DFT results

| crystal | system | theory | remark | in-plane stress along the cell's 7.10 Å edge (of the equally strained bulk crystal, positive if tensile) [GPa] | in-plane stress perpendicular to the cell's 7.10 Å edge (of the equally strained bulk crystal, positive if tensile) [GPa] | in-plane shear stress magnitude along the cell's 7.10 Å edge (of the equally strained bulk crystal) [GPa] | surface stress along the cell's 7.10 Å edge (positive if tensile) [N/m] | surface stress perpendicular to the cell's 7.10 Å edge (positive if tensile) [N/m] | magnitude of the shear surface stress along the cell's 7.10 Å edge [N/m] |
|---|---|---|---|---|---|---|---|---|---|
| a free-standing (211) film of 5 cation layers cut from antipolar orthorhombic (Pbca) ZrO2 | indexed on a 10.1 × 5.3 × 5.1 Å cell, at -3% biaxial strain, bare | r²SCAN+rVV10 | not checked against measurements | -13.71 | -13.99 | 1.34 | 4.19 | 8.10 | 0.81 |